First-principles data

When carbon-site yttrium (Y_C) in β-SiC (q = +3, Y displaced from the lattice site after relaxation) is calculated with PBEsol (partly with r2SCAN force constants) + T-matrix (remark: not checked against measurements; the defect's scattering is probably a little low; a weak resonance can come from the cell's size; from a small supercell, whose images affect the defect strongly), the resonant phonon-scattering frequency is 2.9 THz.